Calculated properties

Q: What does GGA-PBE give for monoclinic Sn3InAu (No. 9) (-0.5% [001] uniaxial strain)?
A: The density of states N(E) averaged over approximately E_F ± 0.2 eV is 0.398 states/eV per atom, the strain-induced change in total energy is 0.108 meV per atom and the uniaxial stress σ (positive in tension) is -0.255 GPa.

Task: estimate the DFT-LDA result for cubic SnNiIn2 (No. 225).
Answer: density of states N(E) averaged over approximately E_F ± 0.2 eV 0.544 states/eV per atom and Fermi velocity averaged over the Fermi surface 6.037 10⁵ m/s